r2SCAN+rVV10 predicts that initially bare Ge(100), with buckled dimers (p(2×2)), after adsorbing 12.5 Cl per nm² (1.28 nm² cell) (remark: a rebuilt layer, which a real surface needn't reach; from a provisional projection) has an average ICOHP per intact Ge–Ge back bond before the surface is modified, for a lifted surface Ge that goes on to bind 2 added Cl of -4.65 eV and an average back-bond ICOHP after modification (intact bonds to Ge only, lifted surface Ge coordinated to 2 added Cl) of -4.82 eV.